DFT results

Crystal	Case	Functional	net unpaired spin inside the atomic Voronoi polyhedron [electrons]
monoclinic hafnia	Nᵢ-Ta_{Hf} complex, charge -3, spin 1/2, about C1 symmetry, nucleus: Hf with 7 O at 2.06 to 2.20 Å, 3.38 Å from the atom with the most spin	PBEsol on HSE06 geometries	0.024